We ran PET-OMat-S (machine-learned potential) on monoclinic PdNi3Ge2Si2 in Pm, monoclinic (uniaxial [100] strain of -3%, laterally clamped) and found that its energy relative to the unstrained structure is 8.751 meV/atom and its uniaxial stress (+ tensile, − compressive) is -6.931 GPa. We ran MACE-MPA-0 (machine-learned potential) on monoclinic CoFe3B4 in Pm, monoclinic and found that its mean atomic volume is 7.8 Å^3/atom. We ran SevenNet-0 (machine-learned potential) on trigonal KAlTe2 in P3m1, trigonal and found that its lowest zone-center optical phonon frequency (negative if imaginary) is 31.95 cm^-1. We ran CHGNet 0.3.0 (machine-learned potential) on NaLaRuTaO6 in F-43m and found that its lowest zone-center optical phonon frequency (negative if imaginary) is -226.6 cm^-1. When fcc In is calculated with GGA-PBE, the crystallographic density Dx is 6.921 g cm⁻³, the ⟨dNN⟩ is 3.390 Å, the lattice constant a is 4.794 Å and the average of the 12 shortest interatomic distances from the In site is 3.390 Å. In the lab, In (distorted ccp, I4/mmm) shows a density of 7.31 g/cm³. When Ga8Te2Se3S3 in Cm is calculated with r2SCAN+D3(BJ), the hole effective mass (harmonic mean over directions) is 0.389 m_e. We ran r2SCAN+SOC on orthorhombic ThOs2B2 in Fddd, orthorhombic and found that its electronic density of states near the Fermi level (within about 0.2 eV) is 0.293 states/eV per atom. We ran GGA-PBE on monoclinic CdSnO3 in C2/m, monoclinic ([010] axis strained uniaxially by -1.2%) and found that its electron effective mass m* is 0.19 m_e. When Cs2CdSe2O6 in R-3m is calculated with revTPSS, the theoretical band-gap energy is 3.92 eV. When a 2D form of Ge2SSe is calculated with HSE06@PBE, the E_vac − E_VBM is 4.47 eV. When cubic Zr4Co4Sb3P in P-43m, cubic is calculated with GGA-PBE, the mean atomic volume is 18.1 Å^3/atom. We ran revPBE on monoclinic Zr5C2N3 in C2/m, monoclinic and found that its electronic density of states near the Fermi level (within about 0.2 eV) is 0.280 states/eV per atom.